Computed values

Crystal & Space group & System & Method & Remark & Result \\
\hline
ordered Sc$_{0.125}$Al$_{0.875}$N & #8 & point defect Cd$_{\mathrm{Al}}$, ordered-alloy cell, site 2a, N coordination number 4, mean interatomic distance to these N atoms 1.91 Å & HSE06 & - & distance between Cd and its nearest neighbor N in the 0 charge state 2.15 angstrom; off-centre displacement of the Cd atom at charge 0 0.14 angstrom; distance between Cd and its nearest neighbor N in the -1 charge state 2.15 angstrom; off-centre displacement of the Cd atom at charge -1 0.06 angstrom \\
silicon carbodiimide nitride & #41 & point defect Cd$_{\mathrm{Si}}$ & r²SCAN & this charge state isn't settled & distance between Cd and its nearest neighbor N in the -4 charge state 2.13 angstrom; off-centre displacement of the Cd atom at charge -4 0.50 angstrom \\